DFT results

PBE+D3(BJ) run on bismuth antimonide(11-20) (R3m), film thickness 11.0 Å finished: conduction band minimum below the vacuum level = 4.25 eV
GGA-PBEsol run on Li2SnN2 (P-3m1), (11-20) surface, 8.1 Å film finished: conduction band minimum below the vacuum level = 3.67 eV
SCAN run on zinc-blende boron phosphide(110), film thickness 9.5 Å finished: conduction band minimum below the vacuum level = 5.08 eV
HSE06@PBE run on Al6As5P (Cm), (010) surface, 12.1 Å film finished: conduction band minimum below the vacuum level = 4.06 eV
GGA-PBEsol run on Bi1 Li1 Se1 Te1(100) (Pmn2_1), film thickness 8.9 Å finished: conduction band minimum below the vacuum level = 4.27 eV
GGA-PBE run on YPtBi (F-43m), (110) surface, 4.8 Å film finished: conduction band minimum below the vacuum level = 3.42 eV
vdW-DF-C09 run on zinc-blende CdTe (F-43m), (110) surface, 9.3 Å film finished: conduction band minimum below the vacuum level = 3.71 eV; vs lab value: CdTe (F-43m): electron affinity = 4.5 eV (300 K)
GGA-PBEsol run on orthorhombic perovskite strontium hafnate(100) (Pnma), film thickness 8.6 Å finished: conduction band minimum below the vacuum level = 2.28 eV